bare Pt(111) surface, one impact of a neutral 4 eV Xe atom, 45° off normal, 0 K slab, initial line of flight 1.71 and 0.47 Å from two outermost-layer Pt atoms
functional: r²SCAN molecular dynamics
remark: one trajectory, not a mean
maximum penetration depth of Xe below the topmost surface atom (negative if above it): -2.07 angstrom
closest approach d_min of the incident particle to any Pt atom: 2.33 angstrom
peak recoil kinetic energy of any single Pt atom in the slab: 0.49 eV